We ran r²SCAN+rVV10 on Pb2MnNbO6 in P21/c and found that its largest local moment is 3.21 μ_B, its magnetic polarization J is 0.00 T and its energy gain of the FM state over the most stable alternative spin configuration is -12 meV per magnetic atom.
When BaMoO2F in P4/mmm is calculated with DFT (PBE), the largest local moment is 1.21 μ_B, the magnetic polarization J is 0.00 T, the unsigned degree of spin polarisation at EF is 0.0 % and the energy gain of the FM state over the most stable alternative spin configuration is -81 meV per magnetic atom.
We ran r2SCAN meta-GGA on tavorite-type lithium nickel fluorosulfate and found that its largest local moment is 1.69 μ_B, its magnetic polarization J is 0.00 T and its energy gain of the FM state over the most stable alternative spin configuration is -11 meV per magnetic atom.
When CeOs2B2 in Fddd is calculated with r2SCAN meta-GGA, the largest local moment is 0.54 μ_B, the magnetic polarization J is 0.07 T, the unsigned degree of spin polarisation at EF is 66 % and the energy gain of the FM state over the most stable alternative spin configuration is 2 meV per magnetic atom.
When AuIrF7 in Imma is calculated with DFT (PBE), the largest local moment is 1.03 μ_B, the magnetic polarization J is 0.00 T and the energy gain of the FM state over the most stable alternative spin configuration is -17 meV per magnetic atom.
As measured, MnGaGe (P4/nmm) has an ordered moment of 1.66 μB (Cu2Sb type, for Mn, M(I) site) and a saturation magnetisation of 0.417 T (293 K). When MnGaGe in P4/nmm is calculated with DFT (PBE), the largest local moment is 2.14 μ_B, the magnetic polarization J is 0.53 T, the unsigned degree of spin polarisation at EF is 13 % and the energy gain of the FM state over the most stable alternative spin configuration is 14 meV per magnetic atom.
When YTi2O4 in Cmcm is calculated with r2SCAN meta-GGA, the largest local moment is 0.22 μ_B, the magnetic polarization J is 0.00 T and the energy gain of the FM state over the most stable alternative spin configuration is -26 meV per magnetic atom.
We ran r2SCAN meta-GGA on Tl2Cu3FeSe4 in Cmme and found that its largest local moment is 3.26 μ_B, its magnetic polarization J is 0.00 T, its unsigned degree of spin polarisation at EF is 0.0 % and its energy gain of the FM state over the most stable alternative spin configuration is -107 meV per magnetic atom.
We ran r2SCAN meta-GGA on Li2Fe11Pd3N4 in Pmmm (remark: the magnetic order is undecided) and found that its largest local moment is 3.05 μ_B, its magnetic polarization J is 1.65 T, its unsigned degree of spin polarisation at EF is 77 % and its energy gain of the FM state over the most stable alternative spin configuration is 1 meV per magnetic atom.
We ran r²SCAN+U on CuMnF4 in Pmc21 and found that its largest local moment is 4.16 μ_B, its magnetic polarization J is 0.58 T and its unsigned degree of spin polarisation at EF is 100 %.
When half-Heusler MnPtBi is calculated with DFT (PBE), the largest local moment is 4.01 μ_B, the magnetic polarization J is 0.73 T, the unsigned degree of spin polarisation at EF is 27 % and the energy gain of the FM state over the most stable alternative spin configuration is 107 meV per magnetic atom.
When Cu3Rh4O8 in R-3m is calculated with r2SCAN meta-GGA (remark: the magnetic order is undecided), the largest local moment is 0.16 μ_B, the magnetic polarization J is 0.06 T, the unsigned degree of spin polarisation at EF is 70 % and the energy gain of the FM state over the most stable alternative spin configuration is 0.0 meV per magnetic atom.